Calculated properties

We ran r2SCAN+rVV10 on a freestanding ZrO2 membrane with (001) faces and 6 cation layers, derived from the polar oIII polymorph (Pca2_1) (polar axis c, with 2 × (O replaced by NH) on each face per 27 Å² cell, faces named by its polarization as cut) (remark: not checked against measurements; the film left that phase as it relaxed, and what it became depends on the search) and found that its ⟨dM–N⟩ for μ_4-N at the positive polar surface is 2.20 Å, its average Bader charge of N_4c on the P+ surface is -1.69 e, its mean metal–NH2 distance for NH2 bonded to 2 metal atoms at the positive polar face is 2.36 Å, its average Bader charge qB of NH2 bridging 2 cations on the positively polarised face is -0.68 e, its ⟨dM–O⟩ for μ_2-O at the positive polar surface is 2.03 Å and its average Bader charge of O_2c on the P+ surface is -1.29 e. When a freestanding HfO2 membrane with (001) faces and 6 cation layers, derived from the polar oIII polymorph (Pca2_1) (polar axis c, with 1 × (3 O replaced by 2 N) on each face per 26 Å² cell, faces named by its polarization as cut) is calculated with r2SCAN+rVV10 (remark: not checked against measurements; the film left that phase as it relaxed, and what it became depends on the search), the ⟨dM–N⟩ for μ_4-N at the positive polar surface is 2.19 Å, the average Bader charge of N_4c on the P+ surface is -1.73 e, the ⟨dM–O⟩ for μ_2-O at the positive polar surface is 2.02 Å and the average Bader charge of O_2c on the P+ surface is -1.29 e.